extra Sb atom in organosilicate glass (SiCOH) with one methyl group to each Si, q = -1, E$_F$ = E$_g$/2 above the VBM, average of the lowest-energy sites of all cells by HSE06 on r²SCAN geometries (remark: not checked against measurements; the glass is a bond-switching model) -> formation energy with μ_Sb set to the energy of an isolated Sb atom 1.44 eV
the Σ29 (520)[001] symmetric tilt grain boundary in fcc Ir by GGA-PBEsol (remark: not checked against measurements) -> W$_{sep}$ 5.00 J m⁻²
gas-phase dissociative attachment (e + NCl$_2$Br → Cl + NClBr⁻, anion made up of weakly associated fragments) by B2GP-PLYP-D3(BJ)//ωB97X-D3(BJ) (remark: not checked against measurements) -> thermodynamic threshold energy at 0 K -0.83 eV
2H-AlN, Sc substitutional on Al, chemical potentials referenced to the elemental phases by r²SCAN with HSE06 band edges (remark: not checked against measurements) -> formation energy for E$_F$ in the middle of the band gap 0.14 eV, thermodynamically stable charge state at E$_F$ = E$_{VBM}$ + E$_g$/2 0.00 e
a-InGaZnO$_4$ (low density, 4.75 g/cc), Ga atom (neighbours O at 1.84, 1.88 and 1.92 Å; H at 1.53 Å; nearest metal In at 2.99 Å; 1.53 Å from the defect) at an O vacancy holding one H (charge -1; as H on metal; the missing O was bonded to 1 In, 1 Ga and 1 Zn; nearest metals In at 2.0 Å, Zn at 2.0 Å, Ga at 2.0 Å, Ga at 3.0 Å and Zn at 3.7 Å) by LAK on r²SCAN geometries (remark: such values missed their lab check; a learned potential made the glass; it may ionize in a larger cell; metals trap two of the electrons, and in HSE06 such forms are almost never as stable as charge +1) -> ⁷¹Ga C_Q -30.2 MHz, asymmetry parameter η of the electric field gradient tensor 0.26
monoclinic HfO$_2$ [P2$_1$/c], Ru interstitial, charge +3, spin 1/2, about Ci symmetry, nucleus: Hf with 7 O at 2.03 to 2.28 Å and 1 Ru at 2.58 Å, 2.58 Å from the atom with the most spin, mean of 2 alike by r²SCAN on HSE06 geometries (remark: hardly checked against measurements for such a metal; the isotropic part lacks core polarization) -> ¹⁷⁷Hf isotropic hyperfine parameter a$_{iso}$ -3.71 MHz, ¹⁷⁷Hf anisotropic hyperfine parameter b (A∥ = a + 2b) 0.23 MHz
O-terminated TiN(111) (1 ML of O on the sites of the next N layer, with H on one third of the O atoms), O atom (bonded to Ru) of intact adsorbed RuO4, θ = 1.08 nm⁻² by r²SCAN on r²SCAN+rVV10 geometries (remark: an idealized termination; partly dissociated, with a bond stretched by over 18%; a bond of the surface opens; a charge-transfer final state, so the main line may lie higher) -> Bader charge on core-ionised O, counting the hole's positive charge -0.51 e, adsorbate's uptake of Bader electrons in response to core ionisation (overstates the charge transfer) 0.95
wurtzite GaN, C substitutional on Ga by r²SCAN with HSE06 band edges + a hydrogenic model with r²SCAN's band mass (remark: the host's gap may be too narrow; this method missed its lab check) -> charge-state transition level (+1/0) referenced to the VBM 3.19 eV, charge-state transition level (+1/0) under the CBM 0.03 eV [measured: GaN (P63mc): defect level below the conduction band = 0.4 eV (for C, donor, tentatively C on Ga site), defect level below the conduction band = 0.4 eV (for C, donor, tentatively Ga site)]